DFT results

DFT-r2SCAN predicts that Ba<sub>6</sub>RhAu<sub>2</sub> [P2<sub>1</sub>/c, No. 14] has a principal component of the electric field gradient at the gold site of -8.14 ×10²¹ V/m², an asymmetry parameter of the electric field gradient at Au of 0.35, an absolute value of the nuclear quadrupole coupling constant of gold of 108 MHz and a highest NQR transition frequency for Au of 54.9 MHz.
r2SCAN+rVV10 predicts that La<sub>6</sub>CuAs<sub>2</sub> [P-62m, No. 189] has a principal component of the electric field gradient at the copper site of 0.84 ×10²¹ V/m², an asymmetry parameter of the electric field gradient at Cu of 0.15, an absolute value of the nuclear quadrupole coupling constant of copper of 4.49 MHz, a highest NQR transition frequency for Cu of 2.25 MHz, a principal component of the electric field gradient at the arsenic site of -1.59 ×10²¹ V/m² and an asymmetry parameter of the electric field gradient at As of 0.07.